Calculated properties

Calculations on the reaction [C2H3O2]* + Hf(OtBu)4 → OtBu* + [C2H3O2]Hf(OtBu)3 (Hf(OtBu)4 = tetrakis(tert-butoxo)hafnium) at a full inhibitor layer of acetic acid (bound by AcOH + NH2* → C2H3O2* + NH3; 4.3 per nm²) on a-Si3N4 surface bearing 4.3 NH2 groups and 4.3 NH groups per nm² (1.16 nm² cell) with rev-vdW-DF2//r2SCAN+rVV10 (remark: not checked against measurements; a higher saddle may lie on the way; from a constrained structure, not a true saddle; its edge-sharing tetrahedra may be unusually reactive; one patch of a glass that a learned potential made; the slab has a lower form) yield a transition-state level, with the zero of energy at the separated reactants of 2.04 eV.
With r2SCAN+rVV10, we obtain for the reaction Ti(NMe2)4 → C8H23N4Ti* + H* (by C-H scission; Ti(NMe2)4 = tetrakis(dimethylamido)titanium) at a full inhibitor layer of (dimethylamino)trimethylsilane (bound by SiMe3(NMe2) → SiC5H14N* + ½ H2; 1.9 per nm²), less one molecule per cell, on pristine Ru(0001) (1.57 nm² cell) (remark: not checked against measurements; an unconfirmed saddle; the inhibitors move aside, over an unknown barrier) a transition-state level, with the zero of energy at the separated reactants of -2.32 eV and a change in transition-state energy due to the inhibitor (inhibited − uninhibited, most favorable site on each) of 1.03 eV.
Calculations on the reaction [C4H9O3P]H* + Hf(NEtMe)4 → [C4H9O3P]Hf(NEtMe)3* + HNEtMe (Hf(NEtMe)4 = tetrakis(ethylmethylamido)hafnium) at a full inhibitor layer of butylphosphonic acid (bound by BuPO3H2 + OH* → PC4H10O3* + H2O; 3.4 per nm²) on a-SiO2 (4.1 OH/nm²) (1.45 nm² cell) with HSE06-D3(BJ)//r2SCAN+rVV10 (remark: not checked against measurements; one patch of a glass that a learned potential made; the slab has a lower form; the top may be a constrained point on the way into the layer) yield a transition-state level, with the zero of energy at the separated reactants of -0.27 eV.
With optB88-vdW//r2SCAN+rVV10, we obtain for the reaction HfCl4 → HfCl3* + Cl* at a full inhibitor layer of butanoic acid (bound by nPrCOOH → C4H7O* + O* + ½ H2; 4.0 per nm²) on pristine W(110) (1.48 nm² cell) (remark: not checked against measurements; a lower path may exist; from a constrained structure, not a true saddle; the inhibitors move aside, over an unknown barrier; the top may be a constrained point on the way into the layer) a transition-state level, with the zero of energy at the separated reactants of -0.77 eV and a change in transition-state energy due to the inhibitor (inhibited − uninhibited, most favorable site on each) of 1.67 eV.
Calculations on the reaction MoO2Cl2 → MoO2Cl* + Cl* at a full inhibitor layer of (dimethylamino)trimethylsilane (bound by SiMe3(NMe2) + H* → SiC3H9* + C2H7N; 2.5 per nm²), less one molecule per cell, on a-HfO2 (6.7 OH/nm²) (1.19 nm² cell) with rev-vdW-DF2//r2SCAN+rVV10 (remark: not checked against measurements; from a constrained structure, not a true saddle; one patch of a glass that a learned potential made) yield a transition-state level, with the zero of energy at the separated reactants of -1.33 eV and a change in transition-state energy due to the inhibitor (inhibited − uninhibited, most favorable site on each) of 0.02 eV.
Calculations on the reaction O-H* + Hf(NMe2)4 → O-Hf(NMe2)3* + HNMe2 (Hf(NMe2)4 = tetrakis(dimethylamido)hafnium) at a full inhibitor layer of bis(dimethylamino)dimethylsilane (bound by SiMe2(NMe2)2 + H* → SiC4H12N* + C2H7N; 1.8 per nm²), less one molecule per cell, on a-Al2O3 (7.2 OH/nm²) (1.11 nm² cell) with HSE06-D3(BJ)//r2SCAN+rVV10 (remark: not checked against measurements; one patch of a glass that a learned potential made; the slab has a lower form) yield a transition-state level, with the zero of energy at the separated reactants of -1.57 eV.
With optB88-vdW//r2SCAN+rVV10, we obtain for the reaction O-H* + Hf(NMe2)4 → O-Hf(NMe2)3* + HNMe2 (Hf(NMe2)4 = tetrakis(dimethylamido)hafnium) at a full inhibitor layer of (dimethylamino)trimethylsilane (bound by SiMe3(NMe2) + H* → SiC3H9* + C2H7N; 3.0 per nm²), less one molecule per cell, on hydroxylated monoclinic ZrO2(-111), with 4.5 bridging OH per nm² (1.33 nm² cell) (remark: not checked against measurements) a transition-state level, with the zero of energy at the separated reactants of -0.49 eV, an activation energy Ea referenced to the adsorbed state of 0.46 eV, a change in transition-state energy due to the inhibitor (inhibited − uninhibited, most favorable site on each) of 1.73 eV, a ΔE, separated reactants → adsorbed products of -1.29 eV and an overall energy change of reaction from isolated reactants to isolated products of -1.32 eV.